First-principles data

2H-indium(III) arsenide, ε = +1.6% along [0001], all other strain components zero
functional: DFT (r2SCAN)
mean nearest-neighbour (NN) spacing: 2.653 angstrom
min. As–1NN distance: 2.653 angstrom
maximum first-shell As–neighbour separation r_max: 2.677 angstrom

tetragonal YGaV2O8 (I-4, #82), lattice fixed to that of YScV2O8
functional: DFT (r2SCAN)
mean nearest-neighbour (NN) spacing: 1.819 angstrom
⟨d⟩ from the Ga site to its 8 NNs: 2.229 angstrom

RbKAu2SeS (Amm2), +1% biaxial strain in the (001) plane, other dimensions held
functional: DFT (r2SCAN)
mean nearest-neighbour (NN) spacing: 2.695 angstrom
min. S–1NN distance: 2.319 angstrom
maximum first-shell S–neighbour separation r_max: 2.319 angstrom

tetragonal V2Mn (I4/mmm, #139), (110) biaxial strain, ε∥ = -1.5%, ε⊥ = 0
functional: DFT (r2SCAN)
mean nearest-neighbour (NN) spacing: 2.439 angstrom
min. Mn–1NN distance: 2.439 angstrom
maximum first-shell Mn–neighbour separation r_max: 2.464 angstrom

PbZn2SeTe2 (Cm), on the lattice of PbCd2SeTe2
functional: DFT (r2SCAN)
mean nearest-neighbour (NN) spacing: 2.723 angstrom
⟨d⟩ from the Zn site to its 4 NNs: 2.726 angstrom

tetragonal PdPtNi2GeSi (P4mm, #99), ε = -2.4% along [110], all other strain components zero
functional: DFT (r2SCAN)
mean nearest-neighbour (NN) spacing: 2.334 angstrom
min. Pt–1NN distance: 2.457 angstrom
maximum first-shell Pt–neighbour separation r_max: 3.033 angstrom

tetragonal Pd8Te (I4/mmm, #139), ε = +2% along [001], all other strain components zero
functional: DFT (r2SCAN)
mean nearest-neighbour (NN) spacing: 2.758 angstrom
min. Pd–1NN distance: 2.756 angstrom
maximum first-shell Pd–neighbour separation r_max: 2.865 angstrom

rhombohedral Hg3Zn2S5 (R3m, #160), lattice fixed to that of Hg3Zn2Se5
functional: DFT (PBEsol)
mean nearest-neighbour (NN) spacing: 2.524 angstrom
⟨d⟩ from the S site to its 4 NNs: 2.573 angstrom

orthorhombic CrC4 (Pnnm, #58), lattice fixed to that of CrB4
functional: DFT (PBEsol)
mean nearest-neighbour (NN) spacing: 1.489 angstrom
d_avg (C site to first-shell neighbours): 1.893 angstrom

tetragonal lanthanum orthovanadate (LaVO4) (I41/a, #88), lattice fixed to that of LaTaO4
functional: DFT (r2SCAN)
mean nearest-neighbour (NN) spacing: 1.861 angstrom
⟨d⟩ from the V site to its 4 NNs: 1.730 angstrom

hexagonal W2TiMoTe8 (P-6m2, #187), ε = +1.5% along [11-20], all other strain components zero
functional: r²SCAN+rVV10
mean nearest-neighbour (NN) spacing: 2.736 angstrom
min. Te–1NN distance: 2.729 angstrom
maximum first-shell Te–neighbour separation r_max: 2.756 angstrom

monoclinic Tl2HSeBr (P21/m, #11), (001) biaxial strain, ε∥ = +2.4%, ε⊥ = 0
functional: DFT (r2SCAN)
mean nearest-neighbour (NN) spacing: 2.477 angstrom
min. Br–1NN distance: 3.142 angstrom
maximum first-shell Br–neighbour separation r_max: 3.191 angstrom

rhombohedral MoPd3 (R-3m, #166), under +2.25% shear between [1-100] and [11-20]
functional: DFT (r2SCAN)
mean nearest-neighbour (NN) spacing: 2.728 angstrom
min. Pd–1NN distance: 2.725 angstrom
maximum first-shell Pd–neighbour separation r_max: 2.827 angstrom

tetragonal Mg2YAg3 (P4/mmm, #123), lattice fixed to that of Mg2YPd3
functional: DFT (r2SCAN)
mean nearest-neighbour (NN) spacing: 2.800 angstrom
⟨d⟩ from the Ag site to its 14 NNs: 3.037 angstrom

trigonal NiAuBi2 (P-3m1, #164), lattice fixed to that of NiAuSn2
functional: DFT (r2SCAN)
mean nearest-neighbour (NN) spacing: 2.641 angstrom
⟨d⟩ from the Bi site to its 6 NNs: 2.730 angstrom

tetragonal zirconium orthogermanate (ZrGeO4) (I-4m2, #119), lattice fixed to that of ZrSnO4
functional: DFT (r2SCAN)
mean nearest-neighbour (NN) spacing: 2.006 angstrom
⟨d⟩ from the Ge site to its 6 NNs: 2.008 angstrom

cubic Ir2CuGa (Fm-3m, #225), lattice fixed to that of Ir2CuAl
functional: DFT (r2SCAN)
mean nearest-neighbour (NN) spacing: 2.576 angstrom
⟨d⟩ from the Ga site to its 8 NNs: 2.576 angstrom

CaMgPO4F (C2/c), +1.12% shear strain between [100] and [010]
functional: DFT (r2SCAN)
mean nearest-neighbour (NN) spacing: 1.713 angstrom
min. Mg–1NN distance: 1.878 angstrom
maximum first-shell Mg–neighbour separation r_max: 2.127 angstrom

cubic TiRhAs (F-43m, #216), ε = +2% along [111], all other strain components zero
functional: hybrid DFT (HSE06)
mean nearest-neighbour (NN) spacing: 2.532 angstrom
min. Ti–1NN distance: 2.530 angstrom
maximum first-shell Ti–neighbour separation r_max: 2.564 angstrom

tetragonal Cs2HgSiSe4 (I-4, #82), lattice fixed to that of Cs2HgGeSe4
functional: hybrid DFT (HSE06)
mean nearest-neighbour (NN) spacing: 2.703 angstrom
⟨d⟩ from the Si site to its 4 NNs: 2.295 angstrom

tetragonal Y3Fe2Cd (P4/mmm, #123), lattice fixed to that of Y3Fe2Zn
functional: DFT (PBEsol)
mean nearest-neighbour (NN) spacing: 2.905 angstrom
⟨d⟩ from the Cd site to its 14 NNs: 3.269 angstrom

rhombohedral molybdenum sesquioxide (Mo2O3) (R-3c, #167), ε = +1.5% along [11-20], all other strain components zero
functional: DFT (r2SCAN)
mean nearest-neighbour (NN) spacing: 2.055 angstrom
min. O–1NN distance: 2.055 angstrom
maximum first-shell O–neighbour separation r_max: 2.137 angstrom

orthorhombic Sr2Pt2Al (Immm, #71), lattice fixed to that of Sr2Pt2Sn
functional: DFT (r2SCAN)
mean nearest-neighbour (NN) spacing: 2.889 angstrom
⟨d⟩ from the Al site to its 4 NNs: 2.656 angstrom

YNi4Ga (Cmmm), on the lattice of YNi4Si
functional: DFT (r2SCAN)
mean nearest-neighbour (NN) spacing: 2.437 angstrom
⟨d⟩ from the Ga site to its 8 NNs: 2.387 angstrom

orthorhombic yttrium indate (YInO3) (Pnma, #62), under +2.25% shear between [001] and [010]
functional: DFT (r2SCAN)
mean nearest-neighbour (NN) spacing: 2.163 angstrom
min. O–1NN distance: 2.129 angstrom
maximum first-shell O–neighbour separation r_max: 2.313 angstrom

orthorhombic NbGa (Cmcm, #63), (010) biaxial strain, ε∥ = -1.5%, ε⊥ = 0
functional: DFT (r2SCAN)
mean nearest-neighbour (NN) spacing: 2.519 angstrom
min. Nb–1NN distance: 2.627 angstrom
maximum first-shell Nb–neighbour separation r_max: 3.138 angstrom

hexagonal LaCO3F (P-62m, #189), under +1.2% shear between [0001] and [11-20]
functional: DFT (r2SCAN)
mean nearest-neighbour (NN) spacing: 1.654 angstrom
min. F–1NN distance: 2.373 angstrom
maximum first-shell F–neighbour separation r_max: 2.666 angstrom

orthorhombic LaNiO3 (Imma, #74), under +0.75% shear between [010] and [001]
functional: DFT (r2SCAN)
mean nearest-neighbour (NN) spacing: 2.026 angstrom
min. Ni–1NN distance: 1.914 angstrom
maximum first-shell Ni–neighbour separation r_max: 1.926 angstrom

monoclinic In2AlP2Sb (Cm, #8), lattice fixed to that of In2AlP2As
functional: DFT (r2SCAN)
mean nearest-neighbour (NN) spacing: 2.432 angstrom
⟨d⟩ from the Sb site to its 4 NNs: 2.689 angstrom

CaLaPd2Sb2 (P-3m1), on the lattice of BaLaPd2Sb2
functional: DFT (PBEsol)
mean nearest-neighbour (NN) spacing: 2.905 angstrom
⟨d⟩ from the Ca site to its 12 NNs: 3.476 angstrom

Mg2ZrN2 (P-3m1), -3% uniaxial strain along [0001], other dimensions held
functional: DFT (r2SCAN)
mean nearest-neighbour (NN) spacing: 2.224 angstrom
min. Mg–1NN distance: 2.223 angstrom
maximum first-shell Mg–neighbour separation r_max: 2.223 angstrom

hexagonal Y2Pt2Te (P-6m2, #187), lattice fixed to that of Y2Ni2Te
functional: DFT (r2SCAN)
mean nearest-neighbour (NN) spacing: 2.758 angstrom
⟨d⟩ from the Pt site to its 3 NNs: 2.324 angstrom